H2 adsorbed on TiN(111), with a full layer of O in the places of the next N, and H on one O in three, carrying the product of O-H* + Ru(EtCp)2 → O-Ru(EtCp)* + EtCpH (lateral cell area 0.93 nm², under 10 Pa of gas) was studied in transition-state theory on optB88-vdW//r2SCAN+rVV10 (remark: not checked against measurements; the precursor's own reaction is doubtful; the reference surface relaxed to a lower form), where its log10 of the equilibrium fractional coverage by the intact molecule at 250 °C, ignoring reactions equals -6.9.

Within transition-state theory on r2SCAN+rVV10, the reaction C3H7O* + H2 → iPrOH + H* at a full inhibitor layer of isopropanol (bound by iPrOH → C3H7O* + ½ H2; 3.8 per nm²) on pristine Ru(0001) (lateral cell area 1.57 nm², under 10 Pa of gas) (remark: this method missed its lab check on layers' densities and losses; a lower path may exist) is found to have a log10(k_−1/s⁻¹) for the reverse step at 250 °C of 8.0 and a decadic logarithm of the reaction probability per incident molecule at 250 °C of -4.6.